Simulation summary

Task: estimate the r2SCAN+U result for LaGdCuTiO6 (Pc, No. 7).
Answer: calculated energy band gap 1.77 eV